r²SCAN predicts that Ba$_4$Sr$_2$Pd (C2/m) has a stiffness coefficient c$_{11}$ of 22.7 GPa, a stiffness coefficient c$_{12}$ of 2.8 GPa, a stiffness coefficient c$_{13}$ of 6.8 GPa, a stiffness coefficient c$_{22}$ of 21.6 GPa, a stiffness coefficient c$_{23}$ of 8.1 GPa and a stiffness coefficient c$_{33}$ of 15.9 GPa.
r²SCAN gives Sr$_2$GaSn (P2$_1$/m) a stiffness coefficient c$_{44}$ of 32.1 GPa, a stiffness coefficient c$_{55}$ of 21.9 GPa, a stiffness coefficient c$_{66}$ of 26.9 GPa, a stiffness coefficient c$_{15}$ of -2.3 GPa, a stiffness coefficient c$_{25}$ of 0.8 GPa and a stiffness coefficient c$_{35}$ of 0.8 GPa.
r²SCAN gives LuCd$_3$ (Cmcm) a stiffness coefficient c$_{44}$ of 32.9 GPa, a stiffness coefficient c$_{55}$ of 47.9 GPa and a stiffness coefficient c$_{66}$ of 27.3 GPa.
r2SCAN+U gives CaGe$_2$VO$_7$ (C2) a stiffness coefficient c$_{11}$ of 255 GPa, a stiffness coefficient c$_{12}$ of 101 GPa, a stiffness coefficient c$_{13}$ of 115 GPa, a stiffness coefficient c$_{22}$ of 169 GPa, a stiffness coefficient c$_{23}$ of 109 GPa and a stiffness coefficient c$_{33}$ of 222 GPa.
r2SCAN+rVV10 gives C$_{12}$H$_8$CoCuN$_8$O$_4$ (C2/c) a stiffness coefficient c$_{46}$ of -5.3 GPa.
r²SCAN gives ZrPtCuIn (F-43m) a stiffness coefficient c$_{11}$ of 177 GPa, a stiffness coefficient c$_{12}$ of 145 GPa and a stiffness coefficient c$_{44}$ of 74.5 GPa.
r2SCAN+U predicts that double perovskite NiMnSc$_2$O$_6$ has a stiffness coefficient c$_{46}$ of 0.7 GPa.
r²SCAN predicts that BiNb$_3$O$_9$ (P2$_1$/m) has a stiffness coefficient c$_{44}$ of 48.8 GPa, a stiffness coefficient c$_{55}$ of 99.3 GPa, a stiffness coefficient c$_{66}$ of 70.9 GPa, a stiffness coefficient c$_{15}$ of 2.4 GPa, a stiffness coefficient c$_{25}$ of 18.5 GPa and a stiffness coefficient c$_{35}$ of 5.8 GPa.